Formula, System, Method, Remark, Stable charge state q at EF = EV (4H-SiC) [e], Equilibrium charge state at EF = EC in 4H-SiC [e]
Si vacancy with 4 N in place of 4 C beside it near the interface of nitrided SiO2 on the polar faces of 4H-SiC, "4H-SiC (0001) Si-face/SiO2 after nitridation, interface 1, 3.2 Å into the 4H-SiC", HISS, one site in one model; shallow levels aren't counted, 2, 0.00